Calculated properties

* Au3Ag3Pt2 (space group #69): HSE12 (remark: doubtful: the cell and its end members may not have kept one structure) E_mix (ref. PtAg3 and PtAu3, both Pm-3m) -36.11 meV/atom